{"formula": "amorphous SiO2 film surface with an areal OH density of 4.1/nm²", "case": "reaction O-H* + Ge2H6 → O-GeH3* + GeH4, at a gas pressure of 10 Pa, in a 1.45 nm² simulation cell", "xc": "transition-state theory on r2SCAN+rVV10", "remark": "this method missed its lab check on sticking probabilities; one patch of a glass that a learned potential made; the slab has a lower form; with estimated vibrations", "log10 of the pre-exponential factor for the reaction from the adsorbed state in s⁻¹ at 250 °C": 11.7, "log k (base 10, k in s⁻¹) for the surface reaction from the adsorbed state at 250 °C": -8.0}